DFT results

Task: estimate the PBE0-D3(BJ)//ωB97X-D3(BJ) result for the gas-phase dissociation WF5(OtBu) → WF5 + OtBu (remark: not checked against measurements).
Answer: BDE(0 K) 4.02 eV

Q: What does PBE0-D3(BJ)//ωB97X-D3(BJ) give for the gas-phase dissociation disilazane → SiH3NHSiH2 + H (remark: not checked against measurements)?
A: The BDE(0 K) is 3.66 eV.

Task: estimate the r2SCAN-D4//ωB97X-D3(BJ) result for the gas-phase dissociation i-C3F7 → CF3CF + CF3 (parent molecule: heptafluoroisopropyl radical) (remark: not checked against measurements).
Answer: BDE(0 K) 3.91 eV

Q: What does CCSD(T)//ωB97X-D3(BJ) give for the vapor-phase elimination of atomic H from CH2FBr to give CHFBr (remark: not checked against measurements)?
A: The BDE(0 K) is 4.23 eV.

Q: What does B2GP-PLYP-D3(BJ)//ωB97X-D3(BJ) give for the gas-phase dissociation SbH2(NEtMe) → SbH(NEtMe) + H (remark: not checked against measurements)?
A: The BDE(0 K) is 2.54 eV.

Task: estimate the CCSD(T)//ωB97X-D3(BJ) result for the unimolecular gas-phase decomposition of TaF(NH2) to TaF + NH2 (remark: not checked against measurements; a ground state's spin is unsure; spin-contaminated).
Answer: BDE(0 K) 4.42 eV

Task: estimate the r2SCAN-D4//ωB97X-D3(BJ) result for the gas-phase dissociation MgCp → Mg + Cp (remark: not checked against measurements).
Answer: BDE(0 K) 2.13 eV

Task: estimate the CCSD(T)//ωB97X-D3(BJ) result for the gas-phase dissociation PtI2 → PtI + I (remark: not checked against measurements; includes a large, rough spin-orbit shift).
Answer: BDE(0 K) 2.57 eV